We ran r2SCAN meta-GGA on Y2Ni4CuP3 (P-4m2) and found that its reflectivity (450 nm) is 41 %, its reflectivity (550 nm) is 42 %, its reflectivity (633 nm) is 51 % and its reflectivity (650 nm) is 52 %.
When B2 ScCd (Pm-3m) is calculated with r2SCAN meta-GGA, the reflectivity (450 nm) is 43 %, the reflectivity (550 nm) is 48 %, the reflectivity (633 nm) is 49 % and the reflectivity (650 nm) is 50 %.
We ran r2SCAN meta-GGA on NbV3Ga2C2 (P3m1) and found that its reflectivity (450 nm) is 53 %, its reflectivity (550 nm) is 50 %, its reflectivity (633 nm) is 50 % and its reflectivity (650 nm) is 50 %.
We ran r2SCAN meta-GGA on Ag3GeSe2S2 (C2) and found that its reflectivity (450 nm) is 18 %, its reflectivity (550 nm) is 22 %, its reflectivity (633 nm) is 15 % and its reflectivity (650 nm) is 14 %.
When Ba3CaNi (Pm-3m) is calculated with r2SCAN meta-GGA, the reflectivity (450 nm) is 55 %, the reflectivity (550 nm) is 58 %, the reflectivity (633 nm) is 61 % and the reflectivity (650 nm) is 62 %.
When W2MoMnB4 (Pmm2) is calculated with r2SCAN meta-GGA, the reflectivity (450 nm) is 52 %, the reflectivity (550 nm) is 55 %, the reflectivity (633 nm) is 57 % and the reflectivity (650 nm) is 57 %.
When YTi2Ge2 (I4/mmm) is calculated with r2SCAN meta-GGA, the reflectivity (450 nm) is 45 %, the reflectivity (550 nm) is 49 %, the reflectivity (633 nm) is 48 % and the reflectivity (650 nm) is 48 %.
When Ca2Au4ZnAl3 (P-4m2) is calculated with r2SCAN meta-GGA, the reflectivity (450 nm) is 66 %, the reflectivity (550 nm) is 69 %, the reflectivity (633 nm) is 73 % and the reflectivity (650 nm) is 74 %.